Computed values

r²SCAN predicts that the fcc copper (111) junction containing 3 chlorine atoms per square nanometre at the interface (listed from the bottom up, close-packed rows parallel, the two leads aligned) (remark: an idealized interface) has a Bader charge transfer per unit area, Cl (positive when the Cl donates electrons) of -1.8 e/nm².